First-principles data

* CoNi2Ga3 in P4/mmm, No. 123, at 8 gigapascals: DFT (PBEsol) (remark: without LO-TO splitting) highest Γ-point phonon frequency 258 cm-1
* CaYPt4Ga2 in P-6m2, No. 187: N12 calculated VBM–CBM gap 0.00 eV
* SnSi5 in I-4m2, No. 119: BEEF-vdW (remark: without LO-TO splitting) highest Γ-point phonon frequency 471 cm-1
* Ga2AlP3 in I-4m2, No. 119: GW (G0W0 from r2SCAN) calculated VBM–CBM gap 2.28 eV